- Y5SbTe5 (C2/m): r2SCAN+rVV10 bulk modulus B 54 GPa